Simulation summary

crystal; case; theory; remark; result
freestanding (110)-oriented monoclinic ZrO₂ (P21/c) thin film with a thickness of 8 cation layers; with 1 HF taken up on each face per 39 Å² cell; one-shot HSE06 on r2SCAN+rVV10 orbitals and geometries; not checked against measurements; "E_surf (mean of both faces, relative to the crystal and free HF at 0 K) 0.42 J/m2; energy with respect to the bulk monoclinic (P21/c) phase and isolated HF at 0 K 126.5 meV per cation; average adsorption energy E_ads per HF molecule, referenced to the clean slab (negative if favourable) -2.289 eV"
freestanding (001)-oriented monoclinic HfO₂ (P21/c) thin film with a thickness of 6 cation layers; with 2 HCl taken up on each face per 26 Å² cell; LDA on r2SCAN+rVV10 geometries; not checked against measurements; "E_surf (mean of both faces, relative to the crystal and free HCl at 0 K) -0.38 J/m2; energy with respect to the bulk monoclinic (P21/c) phase and isolated HCl at 0 K -105.3 meV per cation; average adsorption energy E_ads per HCl molecule, referenced to the clean slab (negative if favourable) -1.951 eV"